{"compound": "alpha-quartz SiO2", "system": "(Mg_{Si}–Sn_{Si}) defect complex, net spin moment: 1 μB for charge +1, 0 μB for charge 0", "method": "HISS", "remark": "it has rearranged away from the named sites; the same atoms are lower as another defect", "mass-weighted displacement ΔQ between charge states +1 and 0 [amu^½ Å]": 4.46, "maximum displacement of any atom between the q = +1 and q = 0 geometries [Å]": 0.54}
{"compound": "gaseous GeCl(OMe)", "system": "name: chloro(methoxo)germanium", "method": "CCSD(T)//ωB97X-D3(BJ)", "remark": "not checked against measurements", "vertical ionisation energy (VIE) [eV]": 10.38, "adiabatic ionisation potential (AIP) [eV]": 9.73, "EA_vert [eV]": 0.43, "electron affinity E(optimized neutral) − E(optimized anion) [eV]": 0.78, "first VDE of the corresponding monoanion [eV]": 1.22}